First-principles data

## BaZnO2 (P3121), (01-12) surface
r2SCAN results
ionization potential: 4.48 eV

## Ta₂WMo₂O₁₄ (tantalum tungsten molybdenum oxide) (R3̄m), (0001) facet
r2SCAN+rVV10 results
surface energy: 0.27 J/m2